DFT results

fluorinated monoclinic HfO2(-111), with 18.3 F per nm², F atom (in a molecule with no bond to the surface; bonded to Cl; F-Cl 1.60 Å) of intact adsorbed ClF3, coverage 0.76 per nm² by r2SCAN on r2SCAN+rVV10 geometries (remark: the surface is metastable, as it has a lower form; partly dissociated, with a bond stretched by over 18%; a bond of the surface opens) => atoms-in-molecules (AIM) charge on F in the ground state -0.37 e